Computed values

| Crystal | Space group | Case | Functional | Remark | Result |
|---|---|---|---|---|---|
| monoclinic IGZO (InGaZnO4) | P2/m, #10 | complex of the H interstitial and a Ga vacancy defect (H_{i}–Vac_{Ga}), Ga and Zn ordered in rows, charge -1, spin 1/2, about C1 symmetry, nucleus: In with 6 O at 2.12 to 2.26 Å, 4.76 Å from the atom with the most spin | DD-PBE0 on HSE06 geometries | this charge is never the stable one; the isotropic part lacks core polarization | A_iso(¹¹⁵In) -12.0 MHz; anisotropic ¹¹⁵In hyperfine interaction constant b (A∥ = a + 2b) 0.38 MHz |
| SiCl3CH3* → CH3* + SiCl3* on the Si-terminated TiSi(210) surface (b < c < a) | - | - | r2SCAN+rVV10//rev-vdW-DF2 | not checked against measurements | reaction energy with each species adsorbed separately -0.43 eV |
| gas-phase dissociation SiH(NHMe) → Si(NHMe) + H | - | - | B2GP-PLYP-D3(BJ)//ωB97X-D3(BJ) | not checked against measurements | bond strength (BDE, 0 K) 3.13 eV |
| AlMe3 adsorbed on InP(100)-(2×2), ending in P dimers with one H each | - | coverage 0.72 per nm², reacted: split into AlC2H6 (on P) and CH3 (on P), 1 Al-C bond opened | RPBE-D3//r2SCAN+rVV10 | not checked against measurements; counts from the monomer, though the vapour can be largely dimers; other products may be lower | reaction energy for chemisorption from the gas, with reaction at the surface (negative = exothermic) -1.91 eV |
| CoCl on Co/Si-terminated CoSi(100) with 15.4 preadsorbed Si atoms per nm² | - | supercell area of 1.56 nm² | optB88-vdW//rev-vdW-DF2 | the same calculation in rev-vdW-DF2 missed its lab check on clean surfaces; the surface itself rearranges; the layer rearranges into a higher form than its reference, and a lower one may exist; an adsorbed state may be short-lived; the layer is metastable | formation energy relative to Co(s), HCl(g) and H2(g) -1.35 eV |
| the gas-phase ion-pair formation e⁻ + Rh(C5Me5)(cod) → Rh(C5Me5)⁻ + cod⁺ + e⁻ | - | cod: 1,5-cyclooctadiene | r2SCAN-D4//ωB97X-D3(BJ) | not checked against measurements; the double hybrid and the other functionals disagree | 0 K thermochemical threshold energy 11.55 eV |
| zinc-blende SiGe | - | complex of the O interstitial and the F interstitial (O_{i}–F_{i}), an ordered alloy, charge -1, Cs symmetry, local vibrational mode: the highest of 7 found about its light atoms, mainly a stretch of Si-O | PBEsol at r2SCAN's lattice | the defect has a further local mode, which wasn't calculated | harmonic vibrational frequency (64-site supercell, single k-point) 905 1/cm |
| reaction NiCp2(g) + 3 SiH2I2(g) → NiSi2(s) + SiI2(g) + 5 C2H2(g) + 2 H2(g) + 2 HI(g) + 2 I(g) | - | - | RPBE//rev-vdW-DF2 | this method missed its lab check, putting depositions too far uphill | electronic reaction energy ΔEr 13.49 eV; thermodynamic driving force as ΔG of reaction at 200 °C, each gas at 1 bar 7.61 eV; thermodynamic driving force as ΔG of reaction at 300 °C, each gas at 1 bar 6.50 eV; thermodynamic driving force as ΔG of reaction at 400 °C, each gas at 1 bar 5.39 eV |
| unimolecular gas-phase decomposition of SiF3(SH) to SiF3 + SH | - | - | PBE0-D3(BJ)//ωB97X-D3(BJ) | not checked against measurements | bond strength (BDE, 0 K) 4.03 eV |
| a-Si3N4 with 4.3 NH2/nm² and 4.3 NH/nm² | - | reaction Mo(CO)6 → Mo(CO)5* + CO at a full inhibitor layer of hexafluoroacetylacetone (enol) (bound by Hhfac + NH2* → C5HO2F6* + NH3; 1.7 per nm²), surface cell area 1.16 nm² | r2SCAN+rVV10 | not checked against measurements; its edge-sharing tetrahedra may be unusually reactive; one patch of a glass that a learned potential made; the slab has a lower form | ETS relative to the separated reactants 1.52 eV; Ea from the adsorbed state 2.05 eV; transition-state destabilization by the inhibitor (positive if raised), inhibited minus uninhibited surface at their respective best sites 0.98 eV; E(adsorbed products) − E(separated reactants) 1.35 eV; reaction energy from the separated reactants to the separated products 1.10 eV |
| the aqueous equilibrium [Cu(H2O)4]⁺ + NH3 ⇌ [Cu(NH3)(H2O)2]⁺ + 2 H2O | - | - | ωB97M-V/SMD//B3LYP-D4 with no outer waters | this method missed its lab check; the method's mean absolute error on like measurements is 8.1 log units | log10 of the stability constant at 25 °C 9.1; ΔrG° at 25 °C -51.7 kJ/mol |
| heavily doped InAs (F-43m) with 1.56% substitution of In by Ge ([Ge] = 2.8×10²⁰ cm⁻³) | - | periodically arranged neutral impurities, cell dimensions from r2SCAN+rVV10 for the undoped crystal, no spin-orbit interaction | LAK on r2SCAN geometries | the same calculation in HSE06 missed its lab check | Burstein–Moss shift of the undoped host at the same electron concentration in the rigid-band approximation 1.153 eV; optical mass for the same number of electrons added to the frozen bands of the undoped host 0.242 m_0; rigid-band unscreened plasma energy of the pristine host at equal electron density 1.26 eV |
| BCl2⁻ + CF3 channel of dissociative attachment to B(CF3)Cl2 in the gas phase | - | - | CCSD(T)//ωB97X-D3(BJ) | not checked against measurements | 0 K thermochemical threshold energy 2.88 eV |
| 4H-silicon carbide | P63mc, #186 | Cu replacing Si (Cu_{Si}), Wyckoff site 2b, CN = 4 (C), d_avg = 1.89 Å, elemental reservoirs | rev-vdW-DF2 with HSE06 band edges | not checked against measurements | E_form (EF at midgap) 5.05 eV; thermodynamically stable charge state at EF = E_VBM + Eg/2 -1 e |
| cubic carbon (C) | Fd-3m, #227 | substitutional F (F_{C}), charge 0, spin 3/2, about C3v symmetry, nucleus: C with 4 C at 1.47 to 1.55 Å, 1.47 Å from the atom with the most spin, mean of 3 alike | PBEsol on HSE06 geometries | a state with opposed spins is lower; not HSE06's ground state | A_iso(¹³C) -8.09 MHz; anisotropic ¹³C HFC A_aniso (A∥ = A_iso + 2A_aniso) 0.62 MHz; net unpaired spin inside the atomic Voronoi polyhedron 0.008 electrons |
| interstitial Rh in a-SiN:H with 20 at.% H | - | charge state +2, EF at midgap, averaged over the lowest-energy site of each cell | PBEsol on r2SCAN geometries | not checked against measurements; the glass is a bond-switching model; the glass settled further in some cells; the guest binds to a flaw of the glass in some cells | insertion energy relative to bulk Rh 3.61 eV; E_sol vs. isolated Rh atom -3.06 eV |
| gas-phase oxidative addition CuCp + NH3 → CuH(NH2)Cp | - | - | PW6B95-D3(BJ)//ωB97X-D3(BJ) | the same calculation in ωB97M-V missed its lab check on transition metals' reaction enthalpies; a species has a lower, rearranged form; a species is a high-lying triplet, not what would really form | ΔrH(298 K) 161.5 kJ/mol |
| α-Al2O3 | R-3c | P on Al's site, charge 0, C3 symmetry | HSE06 at r2SCAN's lattice | - | mean bond length d_P–O from the defect P to its 3 nearest O atoms (80-atom host supercell, 1×1×1 k-mesh) 1.713 Å |
| CN adsorbed on Al/Ni-terminated NiAl(110) precovered with 6.4 CN per nm² | - | supercell area of 0.94 nm² | r2SCAN+rVV10//rev-vdW-DF2 | the same calculation in rev-vdW-DF2 missed its lab check on clean surfaces; the layer rearranges into a higher form than its reference, and a lower one may exist | formation energy (gas-phase references: CH4, NH3, H2) 3.51 eV; ΔE_ads relative to the clean surface (positive = weaker adsorption) 1.13 eV |
| gas-phase reaction [Sc(SMe)3]2 → 2 Sc(SMe)3 | - | - | ωB97M-V//PBE0-D3(BJ) | not checked against measurements | ΔH_diss at 298 K 267.7 kJ/mol; reaction Gibbs free energy at 298 K and 1 bar 193 kJ/mol; reaction Gibbs free energy at 500 K and 1 bar 145 kJ/mol; reaction Gibbs free energy at 700 K and 1 bar 98 kJ/mol |
| interstitial N at the coincidence interface of Si-terminated CoSi2(111) with N-terminated WC-type TaN(0001) | - | one solute atom per 0.86 nm², matched at 7:12 surface cells, rotated by 10.9°, TaN strained by -2.2% and -2.2% | PBEsol | the same calculation in r2SCAN missed its lab check; an idealized interface, with no sites tried inside the TaN; a lower structure may exist; the clean interface may be only metastable; the conductor would break within itself first; the fracture surfaces are metastable | Rice-Wang change in work of separation per solute atom, solute on the CoSi2 fracture surface (negative if embrittling) 0.94 eV |
| the transition state of the gas-phase abstraction Cu(iPr-amd) + CH3 → Cu(CH3CH(CH3)NC(CH3)NC(CH3)CH3) + CH4 | - | doublet path; iPr-amd: N,N'-diisopropylacetamidinate | ωB97X-D3(BJ) | - | breaking carbon–hydrogen bond distance 1.49 Å; breaking-bond C-H MBO 0.36; forming C–H bond length 1.55 Å; Mayer bond order between the bond-forming C and H atoms 0.33 |
| β-Ga2O3 | C2/m | F on O's site next to N on O's site, charge +1, spin 1/2, on the O site with 3 Ga at a mean 1.91 Å and the O site with 3 Ga at a mean 1.87 Å, about C1 symmetry, nucleus: Ga with 4 O at 1.83 to 1.89 Å, 3.41 Å from the atom with the most spin | PBEsol on HSE06 geometries | the isotropic part lacks core polarization | isotropic hf interaction constant a of ⁶⁹Ga -9.66 MHz; ⁶⁹Ga anisotropic hyperfine parameter b (A∥ = a + 2b) 0.45 MHz |
| step in which adsorbed CH2C(O)O and adsorbed O react to give adsorbed CHC(O)O and adsorbed OH on Mo(110) | - | - | r2SCAN+rVV10//rev-vdW-DF2 | the same calculation in rev-vdW-DF2 missed its lab check | activation energy relative to the separately adsorbed reactants 1.69 eV |